crystal & space group & system & method & remark & result \\
\hline
HfSn$_2$S$_6$ & C2/m, monoclinic & - & PBE+D3(BJ) & - & atomic volume 22.4 Å3/atom \\
MgPbSSe(11$\bar{2}$0) surface & R3m, rhombohedral & 6.1 Å slab & HSE & - & valence band maximum below the vacuum level 4.99 eV \\
Mg$_3$ZnO$_4$ & Pm$\bar{3}$m, cubic & neutral O vacancy (next to 4 Mg and 2 Zn), relative to the pure elements, supercell of 32 atoms & GGA-PBEsol & - & defect formation energy 5.65 eV \\
Ga$_2$Al$_2$SiO$_8$ & C2/m, monoclinic & - & MACE-MPA-0+D3(BJ) (machine-learned potential) & - & bulk modulus B 174 GPa \\
CrZn3As2Cl2 & Cmm2 & neutral As vacancy, 32-atom cell, from the pure elements & r²SCAN+rVV10 & doubtful: it includes the strain energy of another functional's geometry & defect formation energy 1.90 eV \\
MoTe$_4$Br & P$\bar{1}$, triclinic & Cl-for-Te substitution (site 3 of 4), 1/16 substitution & HSE06@PBE & doubtful & calculated largest eigenvalue gap in the neighborhood of the Fermi level 0.688 eV; M$_{tot}$ per cell 1 Bohr magnetons \\
Sc$_2$InN$_3$ & P$\bar{3}$m1, trigonal & neutral In vacancy, simulation box of 48 atoms & HSE03 & - & calculated largest eigenvalue gap in the neighborhood of the Fermi level 1.694 eV; calculated ε(lowest unoccupied) − ε(highest occupied) 0.000 eV; maximum site-projected spin moment 0.118 Bohr magnetons \\
NaLiNb2O6 & R3 & - & GGA-PBEsol & - & atomic volume 11.9 Å3/atom \\
Na$_2$LiRh$_3$O$_6$(0 1 0) surface & C2/m, monoclinic & 9.4 Å slab & revPBE & - & E$_{vac}$ − E$_F$ 3.20 eV \\
Ca3Cu2O4Cl2 & I4/mmm & neutral O vacancy, 44-atom cell & r²SCAN & - & average DOS within approximately ±0.4 eV of the Fermi level 0.123 states/eV per atom \\
GaAlNAs & P3m1, trigonal & neutral As interstitial, simulation box of 36 atoms & DFT-LDA & - & average DOS within approximately ±0.4 eV of the Fermi level 0.126 states/eV per atom \\
GeTe & Cm & C substituting for Ge, under -1.5% of biaxial strain in the (11-20) plane, 1 in 16 & GGA-PBEsol & - & ΔE$_{sub}$ 4.09 eV \\
CaCdGeP$_2$(11$\bar{2}$0) surface & P6$_3$mc, hexagonal & 7.9 Å slab & GGA-PBEsol & - & E$_{surf}$ 0.71 J/m^2 \\
Al3AsP2O12 & C2 & - & MACE-MPA-0+D3(BJ) (machine-learned potential) & - & shear modulus (VRH average) 30.25 GPa; modulus of elasticity (Hill average) 68.89 GPa; frequency of the highest optical mode at Γ in the computed cell 1177 cm-1; formation energy referenced to the P3121 phases of AlAsO$_4$ and AlPO$_4$ 0.312 meV per atom; ν$_{VRH}$ 0.139; longitudinal sound velocity v$_l$ (polycrystalline) 5.035 km/s \\
Pd2InAs & Pmn21 & (100) surface, 7.1 Å film & GGA-PBEsol & doubtful: it includes the strain energy of another functional's geometry & E$_{surf}$ 1.26 J/m^2 \\
AgBiAsI(11$\bar{2}$0) surface & R3m, rhombohedral & 12.5 Å slab & PBE+D3(BJ) & doubtful: the cells may differ in a second way, such as a distortion that only some of them made, so their differences needn't come from the stated change & valence band maximum below the vacuum level 4.93 eV \\